First-principles data

When Nb-doped WS<sub>2</sub> (10^20.7 cm⁻³) grown at 800 °C with an anion share of 0.8 is calculated with r²SCAN (remark: an upper limit), the log₁₀(compensating charge density/cm⁻³) is 12.